Calculated properties

At the r2SCAN+D3(BJ) level, a sheet of Mo5S6Se4 in Cm (2 layers) shows an energy of cleavage of 0.5 J/m^2.